Calculated properties

We ran rev-vdW-DF2 on substitutional Sc on a top-layer N site of the TiN(100) surface (Sc relaxes off the site) (remark: this method missed its lab check on pure metals; magnetic, but relaxed without spin; metastable, as the impurity lies lower away from the site) and found that its substitution energy E_sub, Sc on N site, μ_Sc = μ(bulk Sc), μ_N = μ(NH₃, gas) − 3/2 μ(H₂) is 4.03 eV and its energy change on moving the impurity to this site from an equivalent site 4.3 Å below the surface is -5.80 eV.
When a single boron atom in place of Ni in the top plane of the ferromagnetic Ni (111) surface is calculated with r2SCAN+rVV10 on rescaled rev-vdW-DF2 geometries (remark: the same calculation in rev-vdW-DF2 missed its lab check on pure metals), the substitutional formation energy E_f (μ_B from gaseous BH₃ minus 3/2 H₂, μ_Ni from ferromagnetic solid Ni) is -0.65 eV and the energy change on moving the impurity to this site from an equivalent site 4.0 Å below the surface is -0.41 eV.
When V substituted at the Ta position in non-crystalline Ta₅₀C₂₅N₂₅ (mean over sites) is calculated with PBEsol on r2SCAN geometries (remark: not checked against measurements; a learned potential made the glass), the substitutional formation energy referenced to bulk V and bulk Ta is 0.15 eV.
When a single Ge-for-Co substitution in the surface plane of CoSi₂(110) with mixed Co/Si termination is calculated with RPBE on rescaled rev-vdW-DF2 geometries (remark: the same calculation in rev-vdW-DF2 missed its lab check on pure metals), the substitution energy of Ge for Co relative to solid Ge and ferromagnetic bulk Co is 0.58 eV and the energy change on moving the impurity to this site from an equivalent site 3.8 Å below the surface is -1.84 eV.
We ran rev-vdW-DF2 on Sc in place of one Si atom 0.5 Å below the Si-terminated tetragonal WSi2(112) surface (Sc relaxes off the site) (remark: this method missed its lab check on pure metals) and found that its formation energy of substitutional Sc on the Si site (referenced to the elemental solids) is -0.82 eV and its energy change on moving the impurity to this site from an equivalent site 4.4 Å below the surface is -1.74 eV.
When the CoSi(100) slab with one Rh atom substituted at the Si site 3.0 Å below its Co/Si-terminated surface is calculated with BEEF-vdW on rescaled rev-vdW-DF2 geometries (remark: the same calculation in rev-vdW-DF2 missed its lab check on pure metals; the clean slab may be magnetic), the formation energy of substitutional Rh on the Si site (referenced to the elemental solids) is 2.12 eV.
When the Ir_Si defect in the topmost plane of the Si-terminated (101̄2) surface of NbSi₂ (Ir relaxes off the site) is calculated with BEEF-vdW on rescaled rev-vdW-DF2 geometries (remark: the same calculation in rev-vdW-DF2 missed its lab check on pure metals), the formation energy of substitutional Ir on the Si site (referenced to the elemental solids) is 1.26 eV and the energy change on moving the impurity to this site from an equivalent site 4.1 Å below the surface is -0.20 eV.
We ran RPBE on rescaled rev-vdW-DF2 geometries on Si-terminated C49-TiSi₂(021) with one Ti atom 4.2 Å below the surface replaced by W (axes a < c < b) (remark: the same calculation in rev-vdW-DF2 missed its lab check on pure metals; the real surface would probably be partly covered by its own adatoms) and found that its formation energy of substitutional W on the Ti site (referenced to the elemental solids) is 1.35 eV and its energy change on moving the impurity to this site from an equivalent site 4.5 Å below the surface is -0.11 eV.
We ran BEEF-vdW on rescaled rev-vdW-DF2 geometries on the TiSi(210) slab with one Sn atom substituted at the Ti site 0.4 Å below its Si/Ti-terminated surface (axes b < c < a, Sn relaxes off the site) (remark: the same calculation in rev-vdW-DF2 missed its lab check on pure metals) and found that its substitution energy E_sub (Sn from solid α-Sn, Ti to solid Ti) is 1.82 eV and its energy change on moving the impurity to this site from an equivalent site 5.1 Å below the surface is -2.83 eV.
We ran RPBE on rescaled rev-vdW-DF2 geometries on Zr substituting for one Co atom 4.0 Å beneath the (0001) surface of ferromagnetic Co (remark: the same calculation in rev-vdW-DF2 missed its lab check on pure metals) and found that its substitution energy of Zr for Co relative to solid Zr and ferromagnetic bulk Co is 0.33 eV.
When Nb_Al in RhAl(110) (Al/Rh-terminated, site depth 2.2 Å) is calculated with RPBE on rescaled rev-vdW-DF2 geometries (remark: the same calculation in rev-vdW-DF2 missed its lab check on pure metals), the formation energy of substitutional Nb on the Al site (referenced to the elemental solids) is 1.28 eV and the energy change on moving the impurity to this site from an equivalent site 4.3 Å below the surface is -0.46 eV.
When In substituted at the Ni position in non-crystalline Ni₆₀Nb₄₀ (mean over sites) is calculated with PBEsol on r2SCAN geometries (remark: not checked against measurements; a learned potential made the glass; only 2 sites gave a value), the substitutional formation energy referenced to bulk In and bulk Ni is 1.22 eV.